PBEsol gives Rb6OTe2 [P-3m1] an electron effective mass of 0.25 m_e.
PBEsol gives La<sub>2</sub>PdZnO<sub>6</sub> [R-3, no. 148] an electron effective mass of 1.81 m_e.
rVV10 gives Sn<sub>2</sub>Pb<sub>3</sub>SeTe<sub>4</sub> [R3m, no. 160] (remark: doubtful) an electron effective mass of 0.12 m_e.
r²SCAN+SOC gives ordered RbCl<sub>0.25</sub>Br<sub>0.75</sub> [Pm-3m, no. 221] an electron effective mass of 0.40 m_e.
HSE06 gives Al<sub>4</sub>BNP<sub>4</sub> [R3m, no. 160] (remark: doubtful) an electron effective mass of 0.27 m_e.
HSE06 predicts that silver zinc iodide [I-4, no. 82] has an electron effective mass of 0.26 m_e.
r2SCAN predicts that Fr<sub>2</sub>RbBiH<sub>3</sub>F<sub>3</sub> [Fmm2, no. 42] has an electron effective mass of 1.01 m_e.
PBEsol predicts that K2ScF5 [P4/mmm] has an electron effective mass of 0.61 m_e.
WC gives KRbLaBiSe<sub>4</sub> [P2/m, no. 10] (remark: doubtful) an electron effective mass of 0.28 m_e.
r2SCAN predicts that ordered Mg<sub>0.25</sub>Zn<sub>0.75</sub>Se [P3m1, no. 156] has an electron effective mass of 0.14 m_e.
r2SCAN predicts that LaAuO [P4/nmm, no. 129] (remark: doubtful) has an electron effective mass of 0.32 m_e.
MS1 predicts that GaAlBP<sub>3</sub> [P3m1, no. 156] has an electron effective mass of 0.42 m_e.
WC predicts that Cs<sub>2</sub>CdCl<sub>2</sub>Br<sub>2</sub> [I4/mmm, no. 139] has an electron effective mass of 0.47 m_e.
LDA gives Li<sub>2</sub>HgSnSeTe<sub>3</sub> [Cm, no. 8] (remark: doubtful) an electron effective mass of 0.09 m_e.
HLE17 gives orthorhombic Pb2SnSTeSe [Imm2, #44] an electron effective mass of 0.21 m_e.
LDA predicts that Cs<sub>2</sub>SnBr<sub>3</sub>ClI<sub>2</sub> [Fmm2, no. 42] has an electron effective mass of 0.22 m_e.
TM predicts that Bi<sub>4</sub>Sb<sub>2</sub>S<sub>3</sub> [P-3m1, no. 164] has an electron effective mass of 0.11 m_e.
WC predicts that titanium orthosilicate [I-4, no. 82] (remark: doubtful) has an electron effective mass of 3.55 m_e.
PBEsol gives NaGaSe<sub>2</sub> [I4/mcm, no. 140] an electron effective mass of 0.32 m_e.
TPSS gives CsBrI<sub>2</sub> [R-3m, no. 166] an electron effective mass of 1.01 m_e.
PBEsol+D3(BJ) predicts that Mg<sub>4</sub>S<sub>2</sub>SeTe [Pm, no. 6] has an electron effective mass of 0.22 m_e.
LDA gives Cs2PbCl2At2 [I4/mmm] an electron effective mass of 0.26 m_e.
r2SCAN predicts that LaMnSbO<sub>6</sub> [P312, no. 149] has an electron effective mass of 1.33 m_e.
MS0 predicts that Ca<sub>2</sub>BiTaO<sub>6</sub> [R-3, no. 148] has an electron effective mass of 0.79 m_e.